Simulation summary

zircon-type HfSiO4, F_O-Ti_Hf pair
functional: HSE06
remark: shallow levels aren't counted
upper limit of the stable charge-state range: 1 e